{"compound": "Zr segregant at the Ta-terminated Rh(111)/WC-type TaN(0001) coincidence interface", "system": "solute coverage 1 atom per 1.00 nm², 16:13 coincidence cell, 13.9° rotation, TaN strained 1.5% and 1.5%", "method": "DFT (PBEsol)", "remark": "not checked against measurements; an idealized interface, with no sites tried inside the TaN", "E_seg,min (from a bulk Rh substitutional site, negative if bound) [eV]": 0.01}
{"compound": "Sn solute atom in the Σ9 (221)/[1-10] symmetric tilt GB of face-centred cubic Rh", "system": "solute at the Rh site with the most free volume, 1 atom per 0.87 nm²", "method": "r2SCAN meta-GGA", "remark": "this method missed its lab check", "E_seg vs. substitutional solute in bulk Rh (E_seg < 0: segregation favored) [eV]": -0.22}